Computed values

| Formula | Case | Method | Remark | Result |
|---|---|---|---|---|
| TiCl4 adsorbed on C49 TiSi2(021) with Si termination (a < c < b setting) | - | RPBE//rev-vdW-DF2 | the same calculation in rev-vdW-DF2 missed its lab check | chemisorption or physisorption energy (negative if bound) 0.24 eV; ΔEf (vs. Ti(s), HCl(g), H2(g)) -4.43 eV |
| AlH3(NMe3) adsorbed on α-cristobalite SiO2(101) with 4.9 single silanols per nm² | coverage 0.61 per nm², intact | ωB97M-V//r2SCAN+rVV10 | the same calculation in r2SCAN+rVV10 missed its lab check | E_slab+ads − E_slab − E_ads,free -0.84 eV |
| pyridine molecule adsorbed on bare Ir(111) | 0.98 intact molecules per nm² | vdW-DF2 | the same calculation in r2SCAN+rVV10 missed its lab check | E_slab+ads − E_slab − E_ads,free -0.20 eV |
| O2 adsorbed on Ru(0001) precovered with 2.9 tmm per nm² | 1.02 nm² cell, tmm: trimethylenemethane | optB88-vdW//rev-vdW-DF2 | the same calculation in rev-vdW-DF2 missed its lab check on clean surfaces; an adsorbed state may be short-lived | chemisorption or physisorption energy (negative if bound) -2.26 eV |
| CH3 adsorbed on amorphous HfO2 with 6.7 OH per nm² | coverage 0.84 per nm², intact | RPBE-D3//r2SCAN+rVV10 | not checked against measurements; one small patch, and a learned potential made the glass | E_slab+ads − E_slab − E_ads,free -0.24 eV |
| CF4 on amorphous Si3N4 bearing NH2 and NH at 4.3 and 4.3 per nm², respectively | 0.86 intact molecules per nm² | HSE06-D3//r2SCAN+rVV10 | not checked against measurements; one small patch, and a learned potential made the glass; the surface is metastable, as it has a lower form | E_slab+ads − E_slab − E_ads,free -0.21 eV |
| adsorbed TiI4 on N/Ti-terminated TiN(100) | - | RPBE//rev-vdW-DF2 | the same calculation in rev-vdW-DF2 missed its lab check; an adsorbed state has a lower form, perhaps behind a barrier | chemisorption or physisorption energy (negative if bound) -0.71 eV; ΔEf (vs. Ti(s), HI(g), H2(g)) -5.08 eV |
| Rh(acac)(cod) adsorbed on Rh(111) precovered with 5.1 H per nm² | 1.57 nm² cell, acac: acetylacetonate, cod: 1,5-cyclooctadiene | RPBE//rev-vdW-DF2 | the same calculation in rev-vdW-DF2 missed its lab check on clean surfaces | chemisorption or physisorption energy (negative if bound) 0.65 eV; coverage-induced change in adsorption energy from the clean surface (positive if weaker) 0.15 eV |
| atomic O adsorbed on fluorinated α-Al2O3(1-102), with 8.2 terminal F and 8.2 bridging F per nm² | adsorbate surface density 0.82 × 10¹⁸ m⁻² | r2SCAN+rVV10 | not checked against measurements; the gap nearly closes, so it's sensitive to the cell and method; the surface is metastable, as it has a lower form; a bond of the surface opens | E_slab+ads − E_slab − E_ads,free -0.71 eV; binding energy relative to ½ O2 (negative = more stable than ½ O2) 2.12 eV |
| adsorbed SiO on Mo(110) with preadsorbed O at 10.7 atoms/nm² | lateral cell area: 1.12 nm² | rev-vdW-DF2 | this method missed its lab check on clean surfaces; the layer has a lower arrangement that the search missed | chemisorption or physisorption energy (negative if bound) -2.77 eV; coverage-induced change in adsorption energy from the clean surface (positive if weaker) 0.57 eV |
| CF2 on F-terminated monoclinic ZrO2(-111), 18.0 F per nm² | 0.75 intact molecules per nm² | RPBE-D3//r2SCAN+rVV10 | not checked against measurements; the surface is metastable, as it has a lower form | E_slab+ads − E_slab − E_ads,free -0.48 eV |
| SiHMe3 adsorbed on bare bixbyite In2O3(111) | 0.56 intact molecules per nm² | ωB97M-V//r2SCAN+rVV10 | not checked against measurements; at best metastable, as a reacted form is lower in r2SCAN+rVV10 | E_slab+ads − E_slab − E_ads,free -0.84 eV |